DFT (PBEsol) run on wurtzite Al₀.₇₅Sc₀.₂₅N alloyed with Ti at 8.33% of the metal sites and C at 8.33% of the non-metal sites, zero stress, one Al₃₂Sc₁₂Ti₄C₄N₄₄ special quasirandom structure (SQS) (remark: not checked against measurements) finished: lattice parameter a = 3.270 Å, cell length c = 4.933 Å
transition-state theory on optB88-vdW//r2SCAN+rVV10 run on clean (0001) surface of ruthenium, dichlorodimethylsilane adsorbed, 1.01 nm² surface unit cell (remark: not checked against measurements) finished: Arrhenius activation energy for molecular desorption (250 °C) = 0.63 eV, log10 of the molecular desorption rate constant in s⁻¹ at 150 °C = 8.7, log10 of the molecular desorption rate constant in s⁻¹ at 250 °C = 10.2, log10 of the molecular desorption rate constant in s⁻¹ at 350 °C = 11.2, log10 of the molecular desorption rate constant in s⁻¹ at 450 °C = 11.8